First-principles data

r2SCAN molecular dynamics gives the recoil ejection of AlF from the surface of initially bare Al(110), then modified (added F: 2.2 per nm²) (kick along the outward normal to the group AlF as a whole, which has 7 Al-Al bonds to the surface and whose Al lies 1.67 Å below the highest atom, 0.90 nm² cell at 0 K, one trajectory after a recoil of 2.483 eV) a perpendicular kinetic energy E⊥ of AlF at 16.58 fs of 2.13 eV, a perpendicular kinetic energy E⊥ of AlF at 35.56 fs of 1.49 eV, a perpendicular kinetic energy E⊥ of AlF at 58.45 fs of 0.94 eV, a perpendicular kinetic energy E⊥ of AlF at 84.6 fs of 0.60 eV, a perpendicular kinetic energy E⊥ of AlF at 120.56 fs of 0.35 eV and a perpendicular kinetic energy E⊥ of AlF at 166.33 fs of 0.22 eV.